Simulation summary

* AlCo4W (space group F-43m): HSE03 (remark: doubtful: the cell isn't fully relaxed) magnetization M 1.25 Bohr magnetons per atom
* PtVSe2Te2 (space group Cm), ↑↑↓ spin order: TM magnetization M 0.06 Bohr magnetons per atom
* HgFeCd2Te4 (space group Pmm2), +2.25% strain along [010], no Poisson relaxation: BEEF-vdW magnetization M 0.00 Bohr magnetons per atom
* SnNiCo2 (space group P4/mmm): DFT-HSE06 (remark: doubtful: it relaxed to a cell whose proportions differ from the given one's by over 8%) magnetization M 0.92 Bohr magnetons per atom
* OsSe2Br12 (space group C2/m): HSE12s magnetization M 0.13 Bohr magnetons per atom
* TiCrN2 (space group Pm), same cell size and shape as CrWN2: DFT-PBEsol magnetization M 0.00 Bohr magnetons per atom
* zeta-Mn2N: HSE03 (remark: doubtful: it relaxed to a cell whose proportions differ from the given one's by over 8%) magnetization M 3.00 Bohr magnetons per atom
* FeRh2Pt3 (space group Cm), on the lattice of FeCo2Pt3: DFT-PBEsol magnetization M 0.42 Bohr magnetons per atom